| Formula | Space group | System | Method | Isotropic aggregate V_S [km s⁻¹] | θ_D^el [K] |
|---|---|---|---|---|---|
| Cs2GeClBr3 | Immm | - | DFT-PBEsol | 1.383 | 139.4 |
| NaBa2Sr2B3N6 | Fmmm, No. 69 | - | DFT-PBEsol | 2.932 | 386.4 |
| Sr3PbCu2O6 | P-1, No. 2 | P-1 atomic arrangement with 44% mixed pairs | DFT-r2SCAN | 2.792 | 379.5 |
| LuZrSi2 | Amm2, No. 38 | - | DFT-r2SCAN | 3.382 | 420.6 |
| ordered InP0.5As0.5 | R-3m, No. 166 | - | DFT-r2SCAN | 2.467 | 270.9 |
| PbCrF4 | C2/m, No. 12 | - | DFT-PBEsol | 1.833 | 244.8 |
| RuNi6Cu | P4/mmm, No. 123 | - | DFT-PBEsol | 3.234 | 486.5 |
| EuCo4P3 | P4/mmm, No. 123 | in the EuCu4P3 lattice | DFT-r2SCAN | 2.830 | 372.8 |